DFT results

Crystal; System; Functional; Remark; Result
the reaction cyclo[CH2CHCHCHCHCH]* → C6H6* + H* on Rh(100); -; harmonic transition-state theory on r2SCAN+rVV10//rev-vdW-DF2; "the same calculation in rev-vdW-DF2 missed its lab check on barriers; the saddle is mainly another motion than the bond's breaking"; "log10 of the forward rate constant in s⁻¹ at 200 °C 11.1; log10 of the forward rate constant in s⁻¹ at 300 °C 11.3; log10 of the forward rate constant in s⁻¹ at 400 °C 11.5; log10 of the site-normalized backward rate constant in s⁻¹ at unit coverages, 300 °C 1.7"
reaction Al(CH3CH(CH2)CH3)(iPr-amd)* → Al(CH3CH(CH2)CH3)* + iPr-amd* on Al/Cu-terminated η2-CuAl(001) (axes b < c < a); iPr-amd: N,N'-diisopropylacetamidinate; harmonic transition-state theory on optB88-vdW//rev-vdW-DF2; the same calculation in rev-vdW-DF2 missed its lab check on barriers; "log10 of the forward rate constant in s⁻¹ at 200 °C 3.1; log10 of the forward rate constant in s⁻¹ at 300 °C 5.1; log10 of the forward rate constant in s⁻¹ at 400 °C 6.4; log10 of the site-normalized backward rate constant in s⁻¹ at unit coverages, 300 °C 5.7"
reaction Ru(hfac)2(CO)2* + O* → Ru(hfac)2(CO)* + CO2* on Ru(0001); hfac: hexafluoroacetylacetonate; harmonic transition-state theory on rev-vdW-DF2; "this method missed its lab check on barriers; a lower path, on which other bonds change too, may exist"; "log10 of the forward rate coefficient in s⁻¹ per surface site at 200 °C, for unit coverages of the reactants -7.7; log10 of the forward rate coefficient in s⁻¹ per surface site at 300 °C, for unit coverages of the reactants -4.0; log10 of the forward rate coefficient in s⁻¹ per surface site at 400 °C, for unit coverages of the reactants -1.4; log10 of the site-normalized backward rate constant in s⁻¹ at unit coverages, 300 °C -6.2"
elementary step MoO₂Br₂(ads) + Si(ads) → MoO₂Br(ads) + SiBr(ads) on Si-terminated Mo₃Si(110) at a precoverage of 17.7 Si nm⁻²; 1.35 nm² of surface per periodic cell; harmonic transition-state theory on optB88-vdW//rev-vdW-DF2; "the same calculation in rev-vdW-DF2 missed its lab check on clean surfaces' barriers; the surface itself rearranges; an adsorbed state may be short-lived; the layer rearranges into a higher form than its reference, and a lower one may exist; the search may have missed a lower arrangement of the layer; a lower path, on which other bonds change too, may exist; a lower minimum lies just before the saddle"; "log10 of the forward rate coefficient in s⁻¹ per surface site at 200 °C, for unit coverages of the reactants 10.1; log10 of the forward rate coefficient in s⁻¹ per surface site at 300 °C, for unit coverages of the reactants 10.5; log10 of the forward rate coefficient in s⁻¹ per surface site at 400 °C, for unit coverages of the reactants 10.8"
reaction CuI* → Cu* + I* on Al-terminated θ-CuAl₂(001) precovered with 6.8 CH₃ per nm²; 1.46 nm² of surface per periodic cell; harmonic transition-state theory on rev-vdW-DF2; "this method missed its lab check on clean surfaces' barriers; the surface itself rearranges; the layer rearranges into a higher form than its reference, and a lower one may exist; no saddle, as the path falls straight to the products"; "log10 of the forward rate constant in s⁻¹ at 200 °C 10.4; log10 of the forward rate constant in s⁻¹ at 300 °C 10.7; log10 of the forward rate constant in s⁻¹ at 400 °C 10.8; log10(reaction probability per collision from the gas) at 300 °C, site blocking by the layer ignored 0.0"
reaction Ru(acac)2(CO)* → Ru(acac)2* + CO* on Al/Ru-terminated RuAl(110); acac: acetylacetonate; harmonic transition-state theory on rev-vdW-DF2; "this method missed its lab check on barriers; the barrier may be too low, as DFT didn't follow the whole path"; "log10 of the forward rate constant in s⁻¹ at 200 °C 4.1; log10 of the forward rate constant in s⁻¹ at 300 °C 5.7; log10 of the forward rate constant in s⁻¹ at 400 °C 6.9; log10 of the site-normalized backward rate constant in s⁻¹ at unit coverages, 300 °C 3.2"
the reaction CH2CH2NCH2* → C2H4* + CH2N* on Al-terminated Ni2Al3(10-11); -; harmonic transition-state theory on rev-vdW-DF2; this method missed its lab check on barriers; "log10 of the forward rate constant in s⁻¹ at 200 °C 4.2; log10 of the forward rate constant in s⁻¹ at 300 °C 6.0; log10 of the forward rate constant in s⁻¹ at 400 °C 7.2; log10 of the site-normalized backward rate constant in s⁻¹ at unit coverages, 300 °C -2.3"
the reaction MoO2(acac)2* → MoO(acac)2* + O* on Mo(110) precovered with 14.3 Al per nm²; 1.75 nm² cell, acac: acetylacetonate; harmonic transition-state theory on RPBE//rev-vdW-DF2; "no saddle, as the path falls straight to the products; may be too fast, as any rise to the separated fragments isn't counted"; "log10 of the forward rate constant in s⁻¹ at 200 °C 13.0; log10 of the forward rate constant in s⁻¹ at 300 °C 13.1; log10 of the forward rate constant in s⁻¹ at 400 °C 13.1; common logarithm of the reaction probability per molecule striking the surface from the gas at 300 °C 0.0"
reaction Ir(EtCp)(chd)* + O* → Ir(cyclo[C(CHCH3)CHCHCHCH])(chd)* + OH* on Ir(111) precovered with 5.0 O per nm²; 1.61 nm² cell, chd: 1,3-cyclohexadiene; harmonic transition-state theory on RPBE//rev-vdW-DF2; "an adsorbed state may be short-lived; may be too fast, as any rise to the separated fragments isn't counted"; "log10 of the forward rate coefficient in s⁻¹ per surface site at 200 °C, for unit coverages of the reactants 0.5; log10 of the forward rate coefficient in s⁻¹ per surface site at 300 °C, for unit coverages of the reactants 2.7; log10 of the forward rate coefficient in s⁻¹ per surface site at 400 °C, for unit coverages of the reactants 4.3"
the reaction SiH2Cl2* → SiHCl2* + H* on Ru/Si-terminated CsCl-type RuSi(110) precovered with 12.3 O per nm²; 0.97 nm² cell; harmonic transition-state theory on optB88-vdW//rev-vdW-DF2; "the same calculation in rev-vdW-DF2 missed its lab check on clean surfaces' barriers; the surface itself rearranges; it may split as it lands; the layer has a lower arrangement that the search missed; the search may have missed a lower arrangement of the layer; may include a further rebuilding of the surface; no saddle, and the path may rise further"; "log10 of the forward rate constant in s⁻¹ at 200 °C 5.1; log10 of the forward rate constant in s⁻¹ at 300 °C 6.2; log10 of the forward rate constant in s⁻¹ at 400 °C 7.0"
the reaction CHNH* → HCN* + H* on Al-terminated D023-ZrAl3(110); -; harmonic transition-state theory on RPBE//rev-vdW-DF2; -; "log10 of the forward rate constant in s⁻¹ at 200 °C 1.7; log10 of the forward rate constant in s⁻¹ at 300 °C 3.8; log10 of the forward rate constant in s⁻¹ at 400 °C 5.2; log10 of the site-normalized backward rate constant in s⁻¹ at unit coverages, 300 °C 3.7"
the reaction Co(iPr-amd)2* → Co(iPr-amd)* + iPr-amd* on Si-terminated CoSi2(111) precovered with 4.0 CH3 per nm²; 1.49 nm² cell, iPr-amd: N,N'-diisopropylacetamidinate; harmonic transition-state theory on r2SCAN+rVV10//rev-vdW-DF2; "the same calculation in rev-vdW-DF2 missed its lab check on clean surfaces' barriers; the surface itself rearranges; the program warned about an electronic state; a lower path may have been missed; DFT didn't follow the whole path; may be too fast, as any rise to the separated fragments isn't counted; may be bound too weakly, as this method favours another spin"; "log10 of the forward rate constant in s⁻¹ at 200 °C -3.9; log10 of the forward rate constant in s⁻¹ at 300 °C -1.8; log10 of the forward rate constant in s⁻¹ at 400 °C -0.3; log10(reaction probability per collision from the gas) at 300 °C, site blocking by the layer ignored -13.4"
the reaction Hf(NH)Br3* → HfBr3* + NH* on Hf/N-terminated HfN(100); -; harmonic transition-state theory on r2SCAN+rVV10//rev-vdW-DF2; "the same calculation in rev-vdW-DF2 missed its lab check on barriers; only an estimate, as no saddle converged"; "log10 of the forward rate constant in s⁻¹ at 200 °C -14.2; log10 of the forward rate constant in s⁻¹ at 300 °C -9.5; log10 of the forward rate constant in s⁻¹ at 400 °C -6.3; log10 of the site-normalized backward rate constant in s⁻¹ at unit coverages, 300 °C 8.9"
the reaction Ni(tmeda)Cl* → NiCl* + tmeda* on Ni/Si-terminated NiSi(010) (axes b < a < c); tmeda: tetramethylethylenediamine; harmonic transition-state theory on rev-vdW-DF2; "this method missed its lab check on barriers; the saddle has no imaginary mode on a rigid slab; the surface itself rearranges"; "log10 of the forward rate constant in s⁻¹ at 200 °C 9.2; log10 of the forward rate constant in s⁻¹ at 300 °C 9.8; log10 of the forward rate constant in s⁻¹ at 400 °C 10.2; log10 of the site-normalized backward rate constant in s⁻¹ at unit coverages, 300 °C 8.8"
Nb(CH₃)₃Cl₂(ads) → Nb(CH₃)₃Cl(ads) + Cl(ads) on NbSi₂(101̄2) (Si termination, Si precoverage 13.7 nm⁻²); 1.53 nm² of surface per periodic cell; harmonic transition-state theory on rev-vdW-DF2; "this method missed its lab check on clean surfaces' barriers; an adsorbed state may be short-lived; a ligand has nearly left the adsorbed molecule; the layer has a lower arrangement that the search missed; the barrier may be too high, as the path starts above the reactants' lowest state; may be too fast, as any rise to the separated fragments isn't counted"; "log10 of the forward rate constant in s⁻¹ at 200 °C 3.4; log10 of the forward rate constant in s⁻¹ at 300 °C 4.9; log10 of the forward rate constant in s⁻¹ at 400 °C 5.9"
the reaction Ni(tmeda)(C2H5)Cl* → Ni(tmeda)(C2H4)Cl* + H* on Ni(111); tmeda: tetramethylethylenediamine; harmonic transition-state theory on rev-vdW-DF2; this method missed its lab check on barriers; "log10 of the forward rate constant in s⁻¹ at 200 °C 8.1; log10 of the forward rate constant in s⁻¹ at 300 °C 8.9; log10 of the forward rate constant in s⁻¹ at 400 °C 9.5; log10 of the site-normalized backward rate constant in s⁻¹ at unit coverages, 300 °C 5.0"
CC(O)O(a) → CO₂(a) + C(a) on the platinum (111) surface; -; harmonic transition-state theory on r2SCAN+rVV10//rev-vdW-DF2; the same calculation in rev-vdW-DF2 missed its lab check on barriers; "log10 of the forward rate constant in s⁻¹ at 200 °C 8.6; log10 of the forward rate constant in s⁻¹ at 300 °C 9.6; log10 of the forward rate constant in s⁻¹ at 400 °C 10.3; log10 of the site-normalized backward rate constant in s⁻¹ at unit coverages, 300 °C 0.9"
COH* → CO* + H* on Si/Ti-terminated Ti₅Si₃(0001); -; harmonic transition-state theory on optB88-vdW//rev-vdW-DF2; "the same calculation in rev-vdW-DF2 missed its lab check on barriers; the program warned about an electronic state"; "log10 of the forward rate constant in s⁻¹ at 200 °C 11.4; log10 of the forward rate constant in s⁻¹ at 300 °C 11.7; log10 of the forward rate constant in s⁻¹ at 400 °C 12.0; log10 of the site-normalized backward rate constant in s⁻¹ at unit coverages, 300 °C -7.0"
fragmentation of surface-bound Mo(C₆H₆)₂ into surface-bound Mo(C₆H₆) and C₆H₆ on the silicon-terminated (101̄1) face of MoSi₂ in its hexagonal form; -; harmonic transition-state theory on optB88-vdW//rev-vdW-DF2; "the same calculation in rev-vdW-DF2 missed its lab check on barriers; DFT didn't follow the whole path"; "log10 of the forward rate constant in s⁻¹ at 200 °C 1.8; log10 of the forward rate constant in s⁻¹ at 300 °C 3.7; log10 of the forward rate constant in s⁻¹ at 400 °C 5.1; log10 of the site-normalized backward rate constant in s⁻¹ at unit coverages, 300 °C -16.0; common logarithm of the reaction probability per molecule striking the surface from the gas at 300 °C -1.7"
reaction Si₂H₆* → SiH₃SiH₂* + H* on Si-terminated IrSi(011) (axes b < a < c) precovered with 5.1 F per nm²; 1.57 nm² of surface per periodic cell; harmonic transition-state theory on RPBE//rev-vdW-DF2; "an adsorbed state may be short-lived; it may split as it lands; the reactant is unbound in this method, so this means little"; "log10 of the forward rate constant in s⁻¹ at 200 °C 10.3; log10 of the forward rate constant in s⁻¹ at 300 °C 10.7; log10 of the forward rate constant in s⁻¹ at 400 °C 10.9"
the reaction CH2CHCHC* → CHCHCHC* + H* on Co(0001); -; harmonic transition-state theory on RPBE//rev-vdW-DF2; -; "log10 of the forward rate constant in s⁻¹ at 200 °C 7.8; log10 of the forward rate constant in s⁻¹ at 300 °C 8.7; log10 of the forward rate constant in s⁻¹ at 400 °C 9.3; log10 of the site-normalized backward rate constant in s⁻¹ at unit coverages, 300 °C 7.6"
reaction CoCp2* → Co(cyclo[CCHCHCHCH])(Cp)* + H* on Co/Si-terminated CoSi(100) precovered with 1.9 (Cp) per nm²; 1.56 nm² of surface per periodic cell; harmonic transition-state theory on r2SCAN+rVV10//rev-vdW-DF2; "the same calculation in rev-vdW-DF2 missed its lab check on clean surfaces' barriers; the energy of spin polarization is rev-vdW-DF2's; the slab's lower magnetic state isn't used; may be too fast, as any rise to the separated fragments isn't counted"; "log10 of the forward rate constant in s⁻¹ at 200 °C 12.2; log10 of the forward rate constant in s⁻¹ at 300 °C 12.3; log10 of the forward rate constant in s⁻¹ at 400 °C 12.3"
reaction Ti(N(CH3)2)2Cl2* → Ti(N(CH3)2)Cl2* + N(CH3)2* on Al-terminated Al3Ti(110) precovered with 7.1 CH3 per nm²; 1.4 nm² of surface per periodic cell; harmonic transition-state theory on optB88-vdW//rev-vdW-DF2; "the same calculation in rev-vdW-DF2 missed its lab check on clean surfaces' barriers; an adsorbed state may be short-lived; the layer has a lower arrangement that the search missed; the layer rearranges into a higher form than its reference, and a lower one may exist; the search may have missed a lower arrangement of the layer; the layer is metastable; only an estimate, as no saddle converged; may be too fast, as any rise to the separated fragments isn't counted"; "log10 of the forward rate constant in s⁻¹ at 200 °C -24.5; log10 of the forward rate constant in s⁻¹ at 300 °C -18.6; log10 of the forward rate constant in s⁻¹ at 400 °C -14.4"
reaction Ni(dmap)2* → Ni(CH3N(CH3)CH2C(CH3)O)(dmap)* + H* on Al/Ni-terminated NiAl(110) precovered with 1.8 CH3CH(CH2)CH3 per nm²; 1.64 nm² cell, dmap: 1-dimethylamino-2-propoxide; harmonic transition-state theory on RPBE//rev-vdW-DF2; "the barrier may be far too high, as the path may not begin at the reactant's lowest pose; may be too fast, as any rise to the separated fragments isn't counted"; "log10 of the forward rate constant in s⁻¹ at 200 °C -4.4; log10 of the forward rate constant in s⁻¹ at 300 °C -1.3; log10 of the forward rate constant in s⁻¹ at 400 °C 0.8"